First-principles data

With r²SCAN, we obtain for TmNi2Ge2 (I4/mmm) an unscreened plasma frequency of 5.03 eV, a Fermi velocity v_F (rms) of 5.04 ×10⁵ m/s, a resistivity–mean free path product (ρλ) of 10.8 ×10⁻¹⁶ Ω m², a minimum plasma frequency of 4.51 eV, a largest principal plasma frequency of 5.94 eV and a ρ × λ (best axis) of 8.73 ×10⁻¹⁶ Ω m².
With r²SCAN, we obtain for CuAu6Zn8 (R-3) a calculated bandgap of 0.00 eV.
With r2SCAN+rVV10, we obtain for KZnCrTe3 (P21/m) an opposite-spin valence band edge below the VBM of 0.14 eV and a spin splitting between the conduction band edges of 1.05 eV.
Calculations on SmPS4 (I4_1/acd) with r²SCAN yield a m* of holes parallel to the (001) plane of 2.5 m_0 and an effective hole mass along the crystallographic c axis of 1.3 m_0.
Calculations on C15H11NO4 (P-1) with r2SCAN+SOC yield a VB spin splitting of 0.00 meV, a valence-band spin-splitting strength α_v of 0.00 eV Å, a conduction-band spin splitting of 0.00 meV and a spin-splitting coefficient α_CB of 0.00 eV Å.
With r2SCAN+U+rVV10, we obtain for Cu2Fe2Br7 (C2/c) a volume per atom of 29.1 Å^3/atom.
Calculations on WFe4Ru (F-43m) with r²SCAN (remark: metallic, and in good metals electrons carry most of the heat) yield a ratio of bulk to shear moduli (K/G) of 2.25, a P-wave velocity V_P of 5.46 km/s, a speed of sound (transverse waves) of 2.89 km/s, an average sound velocity of 3.23 km/s, a characteristic Debye temperature Θ of 414 K and a minimum phonon thermal conductivity of 1.2 W m⁻¹ K⁻¹.
With r2SCAN+rVV10, we obtain for Cs2La2ZrSe6 (C2/m) a nearest-neighbour Zr–Se distance of 2.73 Å, a nearest-neighbour La–Se distance of 3.00 Å and a nearest-neighbour Cs–Se distance of 3.57 Å.
With r²SCAN, we obtain for Ba4MgAg3 (Pmm2) an unscreened plasma frequency of 2.83 eV, a Fermi velocity v_F (rms) of 4.05 ×10⁵ m/s, a resistivity–mean free path product (ρλ) of 26.8 ×10⁻¹⁶ Ω m², a minimum plasma frequency of 1.91 eV, a largest principal plasma frequency of 3.51 eV and a ρ × λ (best axis) of 18.3 ×10⁻¹⁶ Ω m².
Calculations on Ca2AgSn5 (I-42m) with r²SCAN yield a Ca 3d contribution to N(E_F) in states per eV per Ca atom of 0.37, an Ag 4d contribution to N(E_F) in states per eV per Ag atom of 0.051, a Sn 5s contribution to N(E_F) in states per eV per Sn atom of 0.067 and a Sn 5p contribution to N(E_F) in states per eV per Sn atom of 0.43.
Calculations on Te (R-3m) with r2SCAN+rVV10 shifted to the HSE06 gap yield a n_o(589 nm) of 4.47 and a refractive index n_c at 589 nm of 6.72. Experimentally, Te (P3121) has a refractive index of 4.8 (in the basal plane, below the absorption edge). Experimentally, Te (trigonal, P3121) has a refractive index of 6.25 (single crystal, along c, approximate, over 4 to 8 um).
With r2SCAN+rVV10, we obtain for La4C2Se (R-3m) (remark: elastically unstable) a 11 component of the elastic stiffness tensor in Voigt notation of 92.4 GPa, a 12 component of the elastic stiffness tensor in Voigt notation of 35.1 GPa, a 13 component of the elastic stiffness tensor in Voigt notation of 19.6 GPa, a 33 component of the elastic stiffness tensor in Voigt notation of 73.2 GPa, a 44 component of the elastic stiffness tensor in Voigt notation of -1.4 GPa and a 14 component of the elastic stiffness tensor in Voigt notation of 0.4 GPa.
Calculations on Ag2BiAsTe4 (P2/m) with r2SCAN+rVV10 yield a Te 5p contribution to N(E_F) in states per eV per Te atom of 0.21.
Calculations on Mn5O9F (P1) with r2SCAN+U+rVV10 yield a Curie-Weiss temperature θ_CW of 129 K.
With r2SCAN+rVV10, we obtain for BaCaBi3 (Pnna) a DOS(E_F) of 0.24 per eV per atom.
With r²SCAN, we obtain for Cu2Sb-type dimanganese antimonide a real part of the relative permittivity at 633 nm of 6.6 and an ε″(633 nm) of 17.